formula & symmetry & case & method & remark & result \\
\hline
Si$_{2}$GeO$_{6}$ & C222, orthorhombic & ε$_{biax}$ = +1% in the (001) plane & GGA-PBEsol & doubtful & harmonic mean of the directional hole effective masses 2.634 m₀ \\
Ba$_2$CdHgTe$_4$ & Pmn2$_1$ & - & MACE-MPA-0 (machine-learned potential) & without LO-TO splitting & highest-frequency Γ mode without LO–TO splitting 163 1/cm \\